r²SCAN run on Mn₂PtPdNi₄ in Pmm2, #25 finished: computed bandgap = 0.00 eV
r²SCAN run on Cd6Au in R-3, on the lattice of Cd6Cu finished: computed bandgap = 0.00 eV